Simulation summary

[LDA] Ca3Mg3PdAl2 (space group P-62m): magnetic moment = 0.00 μB per atom